Calculated properties

NiIrGe₂ (P2₁/c, no. 14) | BEEF-vdW | electronic density of states near the Fermi level (within about 0.4 eV) 0.330 states/eV per atom
Hf₄Ni₄BiSb₃ (P2₁/m, no. 11) | rVV10 | electronic density of states near the Fermi level (within about 0.4 eV) 0.649 states/eV per atom | highest zone-center phonon frequency of the computed cell 267.7 1/cm | energy relative to the Fmm2 ordering -0.470 meV/atom
Fe₈Au (Immm, no. 71), spins alternating (001) planes | MS-PBEl (remark: doubtful: the cells may differ in a second way, such as a distortion that only some of them made, so their differences needn't come from the stated change) | electronic density of states near the Fermi level (within about 0.4 eV) 1.050 states/eV per atom | largest atomic spin magnetic moment 2.083 Bohr magnetons
Zr₃IrCoNiAl₃ (P-6, no. 174) | r2SCAN+rVV10 | electronic density of states near the Fermi level (within about 0.4 eV) 0.505 states/eV per atom
OI₂ (I4₁/amd, no. 141), at 0.5 GPa | DFT-LDA | electronic density of states near the Fermi level (within about 0.4 eV) 0.714 states/eV per atom
Co₉InSn₂ (P-3m1, no. 164), on the lattice of Co9AuSn2 | DFT (r2SCAN) | electronic density of states near the Fermi level (within about 0.4 eV) 0.836 states/eV per atom | spin polarisation in the vicinity of the Fermi level -60.83 % | largest atomic spin magnetic moment 1.961 Bohr magnetons
VMoCu₁₄ (Imm2, no. 44) | r2SCAN+rVV10 | electronic density of states near the Fermi level (within about 0.4 eV) 0.534 states/eV per atom | spin polarisation in the vicinity of the Fermi level 9.74 % | largest atomic spin magnetic moment 2.009 Bohr magnetons
Al₈N₂P₄SbAs (Amm2, no. 38) | hybrid DFT (HSE06) | electronic density of states near the Fermi level (within about 0.4 eV) 0.026 states/eV per atom